Relaxed structures from a DFT study of these cases:
- an N vacancy with added 2 H near the interface of Si3N4 on the polar faces of Al0.25Ga0.75N
- an N vacancy near the interface of Si3N4 on the polar faces of Al0.25Ga0.75N

They can include metastable forms and reference structures, such as a clean host or a free molecule. Learned potentials proposed many of the starting structures, and made any amorphous part.

A periodic cell (Al20Ga55H23N145Si50, charge +5), relaxed in r2SCAN:
293
Lattice="11.4786 0 0 -0.4415 11.4701 0 -0.3003 -0.2072 23.7841" pbc="T T T"
H 7.232 10.307 0.029
N 10.188 1.197 0.468
N 0.031 6.628 0.557
N 9.168 4.401 0.684
N 6.981 1.982 0.786
N 3.824 2.714 0.83
N 0.743 3.514 0.836
N 6.083 5.028 0.766
N 2.118 8.897 0.823
N 10.549 9.669 0.837
N 4.295 11.083 0.773
N 5.238 8.046 0.914
N 1.626 0.416 0.953
N 3.093 5.8 0.962
N 8.3 7.368 0.96
N 7.451 10.42 1.011
Ga 8.737 2.488 1.208
Al 0.393 1.676 1.336
Ga 1.791 7.052 1.338
Ga 10.136 7.848 1.331
Al 9.233 10.973 1.278
Ga 6.517 0.282 1.4
Ga 3.353 0.895 1.416
Ga 5.674 3.188 1.37
Ga 2.567 4.088 1.437
Ga 10.947 4.859 1.375
Ga 7.823 5.556 1.428
Al 4.759 6.27 1.426
Al 0.835 10.186 1.384
Ga 6.971 8.638 1.537
Ga 3.889 9.337 1.472
N 8.778 2.51 3.242
N 9.212 10.948 3.217
N 0.346 1.752 3.267
N 5.646 3.318 3.343
N 10.959 4.831 3.3
N 0.851 10.077 3.313
N 6.511 0.212 3.362
N 3.48 0.955 3.376
N 2.565 4.053 3.399
N 7.813 5.539 3.39
N 4.816 6.332 3.363
N 1.735 7.119 3.363
N 10.083 7.841 3.38
N 3.878 9.327 3.409
N 6.933 8.619 3.483
Ga 1.678 0.451 3.881
Ga 10.088 1.252 3.916
Ga 6.983 2.019 3.891
Ga 0.804 3.505 3.941
Ga 9.205 4.265 3.909
Al 6.054 5.045 3.937
Al 3.037 5.824 3.881
Ga 0.002 6.567 3.919
Ga 8.277 7.328 3.905
Ga 10.543 9.702 3.866
Ga 7.445 10.466 3.924
Ga 3.89 2.75 3.956
Al 5.176 8.079 3.979
Al 2.126 8.862 3.972
Ga 4.33 11.148 4.007
N 6.065 5.035 5.837
N 2.986 5.847 5.838
N 1.68 0.457 5.883
N 10.094 1.223 5.89
N 6.979 1.974 5.89
N 3.877 2.749 5.916
N 0.767 3.543 5.915
N 9.261 4.28 5.883
N -0.024 6.539 5.941
N 5.143 8.134 5.874
N 2.138 8.858 5.894
N 10.525 9.672 5.886
N 7.415 10.498 5.9
N 4.359 11.134 5.979
N 8.299 7.359 6.087
Ga 10.141 7.862 6.075
Ga 7.832 5.427 6.402
Ga 6.862 8.751 6.402
Al 6.524 0.245 6.502
Ga 3.44 0.967 6.528
Ga 0.383 1.738 6.529
Ga 8.753 2.479 6.484
Ga 5.639 3.243 6.5
Ga 2.561 4.05 6.488
Al 10.98 4.778 6.505
Ga 4.75 6.321 6.484
Al 1.733 7.104 6.467
Al 3.858 9.387 6.501
Ga 0.833 10.158 6.531
Ga 9.195 10.934 6.526
Ga 8.229 7.361 8.26
N 6.536 0.23 8.427
N 8.756 2.517 8.447
N 10.989 4.802 8.423
N 7.811 5.525 8.399
N 1.722 7.111 8.377
N 6.9 8.675 8.419
N 3.902 9.343 8.407
N 3.42 1.008 8.509
N 0.415 1.707 8.522
N 5.623 3.292 8.477
N 2.607 4.017 8.47
N 4.827 6.332 8.466
N 0.825 10.193 8.531
N 9.207 10.928 8.496
N 9.995 7.889 8.88
Ga 9.203 4.314 8.994
Al 6.085 5.033 9.004
Ga 0.02 6.56 9.011
Al 5.194 8.105 8.996
Ga 4.304 11.153 9.036
Al 1.726 0.473 9.141
Ga 10.09 1.262 9.086
Ga 6.974 2.017 9.059
Al 3.892 2.761 9.07
Ga 0.856 3.509 9.112
Ga 3.032 5.808 9.06
Ga 2.147 8.875 9.099
Ga 7.425 10.441 9.051
Ga 10.563 9.797 9.226
H 9.702 7.65 9.833
N 9.21 4.343 10.938
N 6.109 5.006 10.917
N 5.2 8.105 10.904
N 10.083 1.308 11.039
N 7.054 2.012 11.049
N 3.899 2.778 10.98
N 3 5.834 11.019
N 0.04 6.638 10.978
N 7.47 10.439 11.035
N 4.277 11.064 10.992
N 1.715 0.492 11.075
N 0.824 3.51 11.126
N 2.169 8.816 11.086
N 10.593 9.847 11.279
Ga 10.997 4.852 11.548
Ga 6.451 0.236 11.589
Al 8.809 2.566 11.566
Ga 5.635 3.191 11.643
Ga 4.785 6.279 11.565
Al 3.899 9.306 11.602
Ga 3.496 0.999 11.702
Al 0.366 1.721 11.652
Ga 7.756 5.292 11.693
Al 1.777 7.054 11.692
Ga 6.729 8.87 11.679
Ga 2.612 4.053 11.793
Ga 10.663 8.081 11.796
Ga 9.131 11.102 11.831
Ga 1.071 10.233 11.915
H 0.225 1.472 13.218
H 3.727 1.125 13.279
N 6.115 0.004 13.413
N 8.963 2.985 13.365
N 8.226 5.828 13.415
N 5.062 6.083 13.44
N 7 8.234 13.387
N 10.856 5.224 13.469
N 1.428 7.184 13.547
N 4.09 8.7 13.541
N 10.077 7.885 13.599
N 5.569 3.138 13.704
N 2.946 4.305 13.653
N 9.038 0.019 13.801
N 1.599 9.846 13.815
H 6.54 3.368 13.946
H 0.034 4.516 13.913
Si 9.236 4.571 13.958
Si 8.371 7.42 14.042
H 10.25 8.8 14.047
H 4.315 9.626 13.951
Si 5.472 7.59 14.064
Si 4.551 4.642 14.224
Si -0.068 6.741 14.24
H 0.456 2.631 14.31
Si 2.432 8.377 14.346
H 9.346 11.035 14.383
Si 5.58 1.335 14.46
Si 6.969 11.223 14.506
Si 8.841 1.764 14.574
N 0.546 3.409 14.975
N 7.261 1.419 15.121
Si 2.18 3.896 15.13
Si 0.928 10.62 15.128
N 1.518 0.818 15.37
N 10.687 10.61 15.504
N 9.22 4.335 15.607
N 10.106 1.837 15.749
N 3.386 2.737 15.684
N 5.717 7.662 15.745
N 8.488 7.877 15.696
N 4.656 0.453 15.759
N 6.604 10.182 15.771
N 4.715 4.839 15.936
N -0.364 6.776 15.913
N 2.834 8.043 15.996
Si -0.108 0.787 16.142
Si 10.636 3.447 16.054
Si 3.021 1.185 16.15
N 1.949 5.26 16.237
H 9.045 5.093 16.259
Si 7.047 8.61 16.323
N 1.302 10.009 16.741
Si 4.546 3.346 16.848
Si 9.812 7.575 16.8
Si 4.391 7.924 16.764
Si 5.276 10.87 16.799
H 6.451 2.089 16.952
Si 3.448 5.398 17.058
Si 0.521 5.717 17.073
Si -0.351 10.18 17.16
N 4.259 9.57 17.379
N 11.087 4.195 17.486
Si 2.525 9.166 17.485
N 5.695 2.362 17.581
H 6.817 6.032 17.693
N -0.153 0.298 17.841
N 2.58 1.364 17.781
N 10.304 8.907 17.798
N 9.396 6.411 17.948
N 4.066 6.702 17.949
N 6.85 0.119 18.029
N 3.484 4.004 18.039
N 7.095 8.765 18.013
H 2.056 0.615 18.21
N 0.607 6.742 18.465
H 8.705 2.135 18.591
Si 7.92 5.975 18.669
Si 2.673 2.734 18.8
Si 7.372 10.365 18.753
Si 10.059 3.869 18.942
Si 5.898 1.275 19.027
N 9.65 2.193 18.96
N 8.36 4.415 19.209
N 2.108 8.847 19.194
Si 10.361 0.674 19.282
Si 10.565 6.5 19.255
N 8.982 10.664 19.356
Si 10.107 9.291 19.518
Si 6.502 8.119 19.591
Si 4.282 6.271 19.693
N 4.975 -0.082 19.807
N 1.309 3.028 19.831
Si 1.611 7.267 19.822
N 3.841 2.285 19.948
N 10.935 4.966 19.947
N 5.428 4.895 20.015
N 2.571 5.858 20.134
N 7.497 6.854 20.11
N 4.891 7.92 20.125
N 6.41 2.465 20.24
N 9.89 7.764 20.178
N 6.644 9.747 20.182
Si 7.112 4.033 20.307
N 2.14 0.319 20.351
Si 1.717 10.066 20.444
Si 1.138 4.651 20.488
N -0.028 9.885 20.454
Si 3.774 0.732 20.647
Si 4.899 3.362 20.615
Si 4.778 9.727 20.667
Si 1.126 1.591 20.91
N 10.986 0.931 20.991
H -0.389 10.698 20.974
Si 8.688 7.369 21.341
N 0.701 7.369 21.425
H 0.163 8.236 21.384
N 3.132 9.874 21.535
Si 7.257 10.089 21.785
N 8.363 0.278 22.006
N 7.341 4.322 22.041
N 0.777 4.83 22.198
N 9.543 6.028 22.229
N 8.2 8.738 22.202
H 7.549 0.84 22.283
N 4.067 0.942 22.325
N 4.497 3.648 22.265
N 5.526 10.141 22.27
Si 9.799 1.254 22.358
N 1.66 2.289 22.397
N 10.1 3.033 22.375
H 5.459 6.15 22.395
Si -0.168 6.239 22.503
Si 8.951 4.401 22.685
Si 5.754 4.757 22.787
Si 4.043 10.828 22.805
Si 3.414 2.412 22.89
Si 0.363 3.344 22.892
H 1.897 8.675 23.584
H 10.186 9.414 23.595
H 7.953 7.333 23.73
H 4.98 7.907 23.676

A periodic cell (Al20Ga55H23N145Si50, charge +5), relaxed in r2SCAN:
293
Lattice="11.4786 0 0 -0.4415 11.4701 0 -0.3003 -0.2072 23.7841" pbc="T T T"
H 7.241 10.259 0.053
N 10.195 1.2 0.464
N 0.039 6.626 0.549
N 9.175 4.398 0.674
N 6.989 1.985 0.776
N 3.826 2.715 0.822
N 0.747 3.516 0.828
N 6.085 5.028 0.752
N 2.124 8.897 0.808
N 10.56 9.673 0.817
N 4.297 11.085 0.77
N 1.633 0.419 0.948
N 3.098 5.799 0.948
N 5.253 8.051 0.941
N 8.302 7.379 0.992
N 7.455 10.413 1.033
Ga 8.747 2.484 1.192
Al 0.4 1.68 1.326
Ga 1.799 7.051 1.322
Ga 10.161 7.85 1.295
Al 9.248 10.979 1.254
Ga 6.513 0.289 1.375
Ga 3.358 0.901 1.406
Ga 5.675 3.186 1.351
Ga 2.569 4.087 1.423
Ga 10.953 4.858 1.36
Ga 7.824 5.541 1.396
Al 4.762 6.261 1.406
Al 0.846 10.189 1.37
Ga 3.886 9.345 1.459
Ga 6.972 8.645 1.575
N 8.785 2.5 3.231
N 9.24 10.957 3.198
N 6.511 0.22 3.346
N 0.359 1.754 3.259
N 5.65 3.314 3.329
N 10.967 4.829 3.287
N 4.818 6.319 3.345
N 0.863 10.078 3.301
N 3.489 0.954 3.368
N 2.571 4.051 3.388
N 7.819 5.516 3.367
N 1.752 7.119 3.352
N 10.118 7.844 3.359
N 3.879 9.33 3.399
N 6.951 8.614 3.586
Ga 8.342 7.282 3.792
Ga 1.69 0.453 3.877
Ga 10.109 1.262 3.914
Ga 6.987 2.028 3.886
Ga 0.815 3.504 3.937
Ga 9.222 4.247 3.896
Al 6.055 5.035 3.924
Al 3.039 5.813 3.877
Ga 0.028 6.554 3.907
Ga 10.562 9.71 3.858
Ga 7.482 10.545 3.884
Ga 3.895 2.749 3.951
Al 5.124 8.053 3.951
Al 2.128 8.863 3.969
Ga 4.334 11.152 4.005
N 6.063 5.027 5.818
N 2.998 5.845 5.83
N 1.69 0.458 5.875
N 10.104 1.218 5.883
N 6.985 1.964 5.885
N 3.881 2.746 5.909
N 0.775 3.542 5.907
N 9.273 4.268 5.862
N -0.006 6.531 5.922
N 5.151 8.121 5.87
Ga 6.933 8.698 5.892
N 2.156 8.858 5.887
N 10.54 9.678 5.87
N 7.436 10.501 5.893
N 4.37 11.131 5.971
N 8.33 7.35 6.079
Ga 10.19 7.869 6.058
Ga 7.827 5.373 6.389
Al 6.529 0.235 6.511
Ga 3.446 0.967 6.534
Ga 0.394 1.739 6.535
Ga 8.762 2.469 6.489
Ga 5.64 3.233 6.504
Ga 2.566 4.048 6.494
Al 10.988 4.774 6.506
Ga 4.756 6.305 6.498
Al 1.749 7.103 6.471
Al 3.875 9.391 6.509
Ga 0.853 10.163 6.537
Ga 9.218 10.935 6.538
Ga 8.283 7.352 8.101
N 6.537 0.231 8.427
N 8.758 2.523 8.443
N 10.987 4.808 8.412
N 7.811 5.532 8.362
N 1.731 7.117 8.369
N 3.91 9.351 8.404
N 3.425 1.012 8.508
N 0.419 1.714 8.518
N 5.624 3.302 8.471
N 2.606 4.02 8.467
N 4.824 6.337 8.468
N 0.831 10.201 8.522
N 9.215 10.937 8.494
N 10.008 7.898 8.812
N 6.982 8.602 8.75
Ga 9.2 4.327 9.007
Al 6.093 5.045 9.015
Ga 0.028 6.565 9.023
Al 5.134 8.097 9.042
Ga 10.098 1.276 9.103
Ga 6.975 2.034 9.068
Al 3.891 2.769 9.081
Ga 0.85 3.518 9.126
Ga 3.021 5.807 9.078
Ga 2.141 8.88 9.115
Ga 7.446 10.516 9.098
Ga 4.301 11.159 9.061
Al 1.727 0.48 9.153
Ga 10.572 9.799 9.24
H 7.222 8.322 9.707
H 9.692 7.652 9.757
N 9.188 4.355 10.94
N 6.101 5.027 10.917
N 5.174 8.13 10.943
N 10.074 1.314 11.046
N 7.043 2.032 11.045
N 3.89 2.789 10.983
N 2.985 5.848 11.025
N 0.024 6.66 10.96
N 4.27 11.076 11.005
N 1.701 0.496 11.077
N 0.809 3.524 11.125
N 2.158 8.829 11.084
N 7.46 10.47 11.068
N 10.581 9.849 11.251
Ga 6.441 0.269 11.608
Al 8.803 2.577 11.58
Ga 10.978 4.882 11.563
Ga 4.768 6.291 11.589
Al 3.869 9.321 11.646
Ga 3.476 1.009 11.717
Al 0.358 1.734 11.66
Ga 5.623 3.21 11.653
Ga 7.74 5.303 11.738
Al 1.741 7.068 11.7
Ga 2.596 4.066 11.804
Ga 10.588 8.084 11.842
Ga 6.672 8.945 11.79
Ga 1.036 10.227 11.928
Ga 9.144 11.099 11.869
H 0.22 1.479 13.223
H 3.702 1.125 13.284
N 6.121 0.004 13.424
N 8.951 2.97 13.376
N 6.984 8.222 13.424
N 10.829 5.199 13.473
N 8.137 5.789 13.477
N 5.038 6.078 13.453
N 1.388 7.185 13.544
N 10.026 7.815 13.545
N 4.069 8.692 13.565
N 5.57 3.134 13.711
N 2.941 4.292 13.66
N 9.048 0.008 13.823
N 1.597 9.859 13.816
H 6.541 3.375 13.948
H 0.012 4.511 13.904
Si 9.207 4.566 13.971
Si 8.42 7.433 14.029
H 4.28 9.607 14.002
Si 5.463 7.575 14.088
Si 4.543 4.634 14.236
Si -0.17 6.802 14.196
H 0.452 2.632 14.33
Si 2.39 8.363 14.351
H 9.355 11.003 14.407
Si 5.596 1.335 14.48
Si 6.977 11.213 14.522
Si 8.848 1.755 14.589
N 0.546 3.4 15.003
N 7.266 1.408 15.141
Si 2.172 3.898 15.141
Si 0.897 10.621 15.122
N 1.521 0.82 15.37
N 10.668 10.65 15.524
N 9.206 4.326 15.622
N 3.387 2.739 15.693
N 8.468 7.857 15.71
N 4.659 0.454 15.764
N 10.102 1.845 15.771
N 5.697 7.654 15.766
N 6.593 10.17 15.778
N 4.715 4.838 15.947
N -0.38 6.78 15.901
N 2.812 8.044 16.007
Si 3.02 1.184 16.148
Si 10.628 3.457 16.063
Si -0.1 0.807 16.155
N 1.949 5.26 16.247
H 9.027 5.097 16.256
Si 7.042 8.592 16.324
N 1.281 10.013 16.739
Si 9.804 7.583 16.782
Si 4.372 7.927 16.772
Si 5.27 10.861 16.8
Si 4.545 3.345 16.855
H 6.45 2.086 16.955
Si 3.443 5.395 17.065
Si 0.509 5.738 17.05
Si -0.372 10.192 17.157
N 4.242 9.574 17.385
N 11.082 4.208 17.492
Si 2.504 9.172 17.475
N 5.697 2.36 17.588
H 6.807 6.04 17.703
N 2.586 1.358 17.784
N 10.294 8.914 17.8
N -0.147 0.311 17.86
N 6.851 0.113 18.032
N 9.392 6.425 17.952
N 4.056 6.701 17.958
N 7.085 8.764 18.02
N 3.488 4.003 18.051
H 2.041 0.616 18.199
N 0.6 6.749 18.461
H 8.719 2.143 18.559
Si 7.92 5.985 18.666
Si 2.666 2.732 18.798
Si 7.372 10.359 18.754
Si 10.058 3.88 18.938
Si 5.909 1.269 19.024
N 9.644 2.202 18.978
N 8.355 4.422 19.206
Si 10.559 6.511 19.248
N 2.104 8.851 19.194
Si 10.356 0.68 19.279
N 8.978 10.668 19.366
Si 10.106 9.295 19.514
Si 6.498 8.117 19.589
Si 4.274 6.274 19.692
N 4.979 -0.079 19.816
N 1.297 3.029 19.826
Si 1.607 7.27 19.809
N 3.819 2.292 19.967
N 5.425 4.898 20.026
N 10.928 4.979 19.953
N 2.564 5.859 20.134
N 7.492 6.855 20.118
N 4.888 7.921 20.131
N 6.402 2.467 20.241
N 9.886 7.772 20.188
N 6.644 9.744 20.189
Si 7.108 4.035 20.296
N 2.138 0.317 20.356
Si 1.711 10.065 20.442
Si 1.133 4.655 20.475
N -0.031 9.884 20.464
Si 3.771 0.735 20.645
Si 4.893 3.363 20.609
Si 4.776 9.723 20.666
Si 1.125 1.591 20.903
N 10.985 0.932 20.994
H -0.391 10.699 20.978
Si 8.681 7.37 21.342
N 0.702 7.373 21.424
H 0.162 8.24 21.382
N 3.13 9.87 21.538
Si 7.253 10.083 21.79
N 8.364 0.271 22.02
N 7.342 4.323 22.036
N 0.778 4.831 22.193
N 9.541 6.032 22.237
N 8.184 8.726 22.23
H 7.549 0.838 22.285
N 4.066 0.941 22.327
Si 9.802 1.255 22.342
N 4.498 3.649 22.265
N 5.525 10.134 22.281
N 1.66 2.288 22.394
N 10.1 3.034 22.372
H 5.458 6.16 22.398
Si -0.167 6.24 22.483
Si 8.954 4.401 22.67
Si 5.755 4.76 22.766
Si 4.039 10.826 22.795
Si 3.413 2.413 22.878
Si 0.365 3.345 22.881
H 1.903 8.675 23.569
H 10.204 9.424 23.575
H 5.028 7.928 23.704
H 7.936 7.386 23.762

A periodic cell (Al20Ga55H23N145Si50, charge +3), relaxed in HSE06:
293
Lattice="11.4786 0 0 -0.4415 11.4701 0 -0.3003 -0.2072 23.7841" pbc="T T T"
H 7.312 10.299 0.037
N 10.2 1.198 0.481
N 0.042 6.631 0.544
N 9.177 4.407 0.689
N 6.995 1.978 0.821
N 3.835 2.713 0.843
N 0.753 3.522 0.846
N 6.091 5.024 0.777
N 10.568 9.679 0.845
N 4.308 11.075 0.783
N 8.31 7.369 0.939
N 5.251 8.04 0.936
N 2.129 8.898 0.863
N 1.641 0.414 0.978
N 3.103 5.805 0.995
N 7.477 10.415 1.025
Ga 8.749 2.496 1.246
Ga 10.144 7.857 1.343
Al 9.257 10.967 1.329
Ga 6.543 0.269 1.427
Ga 3.369 0.892 1.443
Al 0.409 1.677 1.36
Ga 5.69 3.189 1.405
Ga 10.955 4.872 1.401
Ga 1.79 7.051 1.382
Al 0.844 10.186 1.434
Ga 2.581 4.09 1.465
Ga 7.836 5.57 1.452
Al 4.77 6.268 1.468
Ga 3.907 9.327 1.508
Ga 6.993 8.627 1.562
N 0.363 1.755 3.283
N 8.8 2.514 3.266
N 10.971 4.846 3.323
N 10.108 7.839 3.314
N 0.866 10.073 3.349
N 9.235 10.933 3.254
N 6.535 0.199 3.385
N 3.502 0.952 3.396
N 5.668 3.32 3.372
N 2.582 4.049 3.418
N 7.834 5.545 3.386
N 4.837 6.327 3.397
N 1.736 7.112 3.391
N 3.906 9.318 3.44
N 6.958 8.609 3.478
Ga 1.693 0.446 3.907
Ga 10.106 1.241 3.939
Ga 7.005 2.01 3.918
Ga 9.211 4.282 3.949
Al 3.048 5.826 3.91
Ga 10.554 9.644 3.934
Ga 3.91 2.751 3.987
Ga 0.81 3.517 3.961
Al 6.096 5.051 3.981
Ga -0.027 6.606 3.995
Ga 8.34 7.338 3.981
Al 5.223 8.076 4.023
Al 2.146 8.852 4.002
Ga 7.462 10.433 3.97
Ga 4.352 11.141 4.035
N 1.704 0.458 5.899
N 10.108 1.224 5.904
N 6.998 1.953 5.909
N 3.905 2.747 5.941
N 0.786 3.54 5.929
N 9.261 4.297 5.92
N 6.121 5.039 5.884
N 3.009 5.84 5.859
N 8.346 7.356 5.945
N 5.206 8.125 5.921
N 2.174 8.849 5.915
N 10.544 9.643 5.906
N 7.433 10.448 5.942
N -0.026 6.559 5.968
N 4.377 11.127 5.999
Al 6.555 0.21 6.52
Ga 0.398 1.734 6.543
Ga 8.77 2.489 6.497
Ga 5.677 3.247 6.52
Ga 2.58 4.047 6.507
Al 10.998 4.794 6.513
Ga 7.887 5.55 6.481
Ga 4.779 6.313 6.503
Al 1.734 7.091 6.481
Ga 10.124 7.87 6.527
Ga 6.987 8.643 6.49
Al 3.902 9.366 6.518
Ga 0.844 10.148 6.534
Ga 9.222 10.918 6.531
Ga 3.461 0.961 6.552
N 6.549 0.207 8.441
N 11.012 4.782 8.424
N 1.737 7.091 8.391
N 3.933 9.325 8.424
N 3.435 0.998 8.534
N 0.431 1.696 8.534
N 8.768 2.496 8.457
N 5.647 3.277 8.5
N 2.627 4.006 8.489
N 7.848 5.554 8.467
N 4.838 6.308 8.49
N 10.104 7.904 8.534
N 6.967 8.615 8.492
N 0.854 10.187 8.531
N 9.223 10.916 8.501
Ga 9.23 4.288 8.992
Al 6.113 5.02 9.023
Ga -0.016 6.583 8.997
Ga 8.319 7.35 8.959
Al 5.224 8.083 9.002
Ga 4.32 11.135 9.046
Ga 10.105 1.238 9.091
Ga 6.992 1.989 9.071
Al 3.91 2.753 9.09
Ga 0.867 3.502 9.111
Ga 3.03 5.806 9.071
Ga 2.161 8.857 9.09
Ga 7.444 10.421 9.064
Al 1.732 0.453 9.157
Ga 10.572 9.716 9.169
N 9.221 4.327 10.933
N 6.17 5.011 10.94
N -0.021 6.634 10.949
N 5.234 8.071 10.915
N 10.079 1.302 11.046
N 3.919 2.772 11.007
N 7.456 10.385 11.044
N 4.277 11.038 11
N 1.7 0.448 11.098
N 7.053 1.963 11.058
N 0.843 3.495 11.131
N 2.983 5.848 11.054
N 2.183 8.8 11.075
N 10.546 9.746 11.234
Ga 10.998 4.84 11.502
Ga 7.924 5.644 11.465
Ga 4.801 6.258 11.483
Ga 10.123 7.896 11.493
Ga 6.971 8.61 11.533
Ga 6.468 0.156 11.592
Al 0.366 1.706 11.645
Al 8.79 2.576 11.556
Ga 5.69 3.206 11.609
Al 3.926 9.267 11.57
Ga 3.494 0.964 11.694
Al 1.682 7.079 11.669
Ga 2.621 4.053 11.78
Ga 9.132 11.056 11.756
Ga 0.974 10.128 11.862
H 0.23 1.509 13.222
H 3.771 1.128 13.287
N 6.094 -0.024 13.421
N 8.922 2.96 13.361
N 10.776 5.22 13.43
H 6.245 5.768 13.423
N 8.102 5.804 13.419
N 6.966 8.244 13.407
N 5.23 6.012 13.46
N 1.389 7.148 13.548
N 9.99 7.837 13.49
N 4.036 8.634 13.54
N 5.57 3.117 13.723
N 2.947 4.356 13.666
N 9.019 0.011 13.798
H 10.195 8.786 13.815
N 1.556 9.815 13.817
H -0.052 4.533 13.88
Si 9.151 4.56 13.907
H 4.25 9.572 13.926
H 6.542 3.335 13.963
Si 8.332 7.401 14.043
Si 5.466 7.675 14.07
Si -0.153 6.759 14.156
H 0.442 2.664 14.288
Si 4.531 4.537 14.272
Si 2.359 8.346 14.344
Si 5.572 1.309 14.439
H 9.327 11.029 14.371
Si 6.956 11.206 14.497
Si 8.826 1.74 14.555
N 0.53 3.432 14.964
N 7.245 1.397 15.119
Si 2.151 3.931 15.133
Si 0.91 10.619 15.118
N 1.513 0.821 15.366
N 10.675 10.635 15.507
N 9.189 4.34 15.568
N 10.097 1.849 15.734
N 3.364 2.766 15.679
N 8.461 7.876 15.698
N 4.64 0.472 15.758
N 5.686 7.671 15.751
N 6.584 10.183 15.782
N -0.401 6.787 15.863
Si 10.601 3.468 16.017
N 4.709 4.838 15.961
N 2.805 8.045 16.004
Si -0.115 0.805 16.13
Si 3.011 1.202 16.137
H 9.017 5.105 16.207
N 1.934 5.27 16.255
Si 7.028 8.615 16.324
N 1.282 10.025 16.741
Si 9.798 7.583 16.776
Si 4.363 7.935 16.768
Si 5.26 10.881 16.793
H 6.409 2.067 16.941
Si 4.52 3.343 16.864
Si 0.481 5.742 17.036
Si 3.427 5.4 17.076
Si -0.371 10.2 17.151
N 4.233 9.582 17.368
N 11.051 4.216 17.455
Si 2.5 9.172 17.47
N 5.668 2.352 17.581
H 6.808 6.051 17.697
N -0.163 0.316 17.837
N 2.572 1.381 17.771
N 10.285 8.919 17.781
N 9.39 6.424 17.94
N 6.824 0.126 18.033
N 4.054 6.707 17.953
N 7.076 8.773 18.017
N 3.472 4.008 18.056
H 2.043 0.629 18.187
N 0.589 6.758 18.436
H 8.689 2.154 18.649
Si 7.918 5.989 18.665
Si 7.355 10.374 18.747
Si 2.668 2.73 18.814
Si 10.051 3.888 18.916
Si 5.873 1.286 19.03
N 9.651 2.211 18.961
N 8.352 4.429 19.207
Si 10.559 6.513 19.242
N 2.1 8.849 19.184
Si 10.358 0.688 19.282
N 8.97 10.679 19.344
Si 10.094 9.302 19.497
Si 6.496 8.127 19.593
Si 4.271 6.28 19.693
N 4.969 -0.075 19.813
N 1.307 3.033 19.838
Si 1.593 7.27 19.798
N 10.935 4.976 19.925
N 3.845 2.277 19.952
N 5.415 4.904 20.026
N 2.555 5.865 20.118
N 7.491 6.859 20.107
N 4.885 7.929 20.123
N 6.403 2.485 20.23
N 9.879 7.777 20.165
N 6.635 9.757 20.179
N 2.132 0.326 20.349
Si 7.104 4.056 20.311
N -0.035 9.896 20.427
Si 1.711 10.07 20.431
Si 1.126 4.659 20.483
Si 4.895 3.365 20.623
Si 3.766 0.724 20.664
Si 4.774 9.742 20.667
Si 1.122 1.598 20.919
H -0.394 10.706 20.948
N 10.984 0.934 20.997
Si 8.686 7.373 21.335
H 0.137 8.222 21.348
N 0.683 7.362 21.393
N 3.129 9.894 21.522
Si 7.254 10.094 21.783
N 8.369 0.276 22.024
N 7.343 4.326 22.044
N 0.77 4.829 22.189
N 9.544 6.029 22.216
N 8.191 8.742 22.182
H 7.562 0.831 22.327
N 4.061 0.94 22.337
N 4.5 3.641 22.272
N 5.522 10.147 22.261
Si 9.806 1.252 22.388
N 1.663 2.294 22.404
N 10.106 3.032 22.389
H 5.452 6.136 22.402
Si -0.171 6.239 22.505
Si 8.955 4.403 22.699
Si 5.756 4.749 22.806
Si 4.046 10.828 22.818
Si 3.417 2.41 22.908
Si 0.364 3.348 22.906
H 1.899 8.683 23.627
H 10.224 9.456 23.606
H 7.953 7.325 23.714
H 4.984 7.884 23.701
